Sc$_{2}$CO [P-6m2] | DFT-PBEsol | density of states within about 0.2 eV of the Fermi energy 0.078 states/eV per atom
Ba2RuSnO6 [Fm-3m] | DFT-r2SCAN (remark: doubtful: it includes the strain energy of another functional's geometry) | formation energy -2.19 eV per atom
triclinic ordered Cd0.625Hg0.375S0.125Se0.125Te0.75 [P1] | Stillinger-Weber (force field) | transverse sound velocity v$_{t}$ of the polycrystalline aggregate 1.720 km/s | Debye temperature (elastic) 180.7 K
Al2SeS, Sb substituting for Se in a sheet, 1 in 9 | PBE+D3(BJ) | highest spin magnetic moment among all atomic sites 0.209 Bohr magnetons
AlFe2Co3 [P-3m1] | DFT-PBEsol | ρ 7.875 g/cm3 | mean nearest-neighbour distance 2.421 Å | length of lattice vector a 3.968 Å | lattice parameter c 4.880 Å | mean Fe–neighbor distance (8 nearest neighbors) 2.429 Å | mean Al–neighbor distance (8 nearest neighbors) 2.443 Å
In2AsP [P3m1], (11-20) surface, 6.3 Å film | r2SCAN+rVV10 | E$_{vac}$ − E$_{CBM}$ 4.18 eV
SnSSe [Cm], 2D sheet, 1L | optB88-vdW (remark: doubtful) | ionization energy 6.29 eV
Ti$_{2}$CuAl intermetallic [P4/mmm] | EAM (force field) | VRH shear modulus G 26.64 GPa | aggregate Young's modulus Y (VRH) 72.30 GPa | elastic stiffness coefficient c$_{11}$ 117.7 GPa | elastic stiffness coefficient c$_{12}$ 55.27 GPa | elastic stiffness coefficient c$_{13}$ 79.15 GPa | elastic stiffness coefficient c$_{33}$ 95.53 GPa